DFT results

Cd<sub>2</sub>SnMgO<sub>4</sub> in #25, +1.6% biaxial strain in the (001) plane, other dimensions held; PBE; E(ε) − E(0): 3.778 meV atom⁻¹; average of the two in-plane principal stresses (tension taken as positive): 2.392 GPa
cubic perovskite BaZrO<sub>3</sub>; LDA; calculated bandgap energy: 3.05 eV; vs measured: band gap = 5.3 eV (cubic perovskite)
NbMoS<sub>4</sub> in #160; GFN1-xTB (tight binding); V/N: 16.8 A^3/atom
AlSn in P63/mmc, on the lattice of GaSn; PET-MAD-S 1.6 (machine-learned potential); lowest zone-centre optic mode frequency (negative when imaginary): 87.14 cm-1